{"formula": "Nb6SbSn", "sg": "Pm-3, no. 200", "xc": "PBEsol", "remark": "doubtful: the cell and its end members may not have kept one structure", "alloy formation enthalpy from the Pm-3n parent compounds Nb3Sn and Nb3Sb [meV atom⁻¹]": -2.847}